KSn2Br5 (space group I4/mcm, #140)
functional: r2SCAN+rVV10 (on a learned potential's structures, which DFT didn't relax again where its forces were small, with any size correction from that potential's own relaxations)
diffusion barrier of bromine vacancies along the easiest route: 0.324 eV

Cu2SnBr6 (space group R-3, #148)
functional: r2SCAN+rVV10 (on a learned potential's structures, which DFT didn't relax again where its forces were small, with any size correction from that potential's own relaxations)
diffusion barrier of bromine vacancies along the easiest route: 0.529 eV